{"compound": "rutile GeO2", "system": "V(Ge)–F(O) pair, charge -2, spin 1/2, about Cs symmetry, nucleus: Ge with 6 O at 1.86 to 1.91 Å, 1.91 Å from the atom with the most spin", "method": "HSE06", "germanium-73 quadrupole coupling constant (QCC) [MHz]": 13.9, "asymmetry parameter of the electric-field-gradient (EFG) tensor": 0.34, "atomic spin population (Voronoi partitioning) [electrons]": -0.008, "s-projected spin magnetization within the atom's PAW sphere [electrons]": -0.004, "spin-up minus spin-down p occupation in the atom's PAW sphere [electrons]": -0.009, "atomic d spin population ρ_d (PAW sphere) [electrons]": -0.001}